{"compound": "monoclinic ordered NiGe0.5Si0.5", "space_group": "P21/m", "system": "Fe(i) center", "method": "r2SCAN", "change in total magnetic moment of the cell on adding one Fe atom [Bohr magnetons]": 0.00}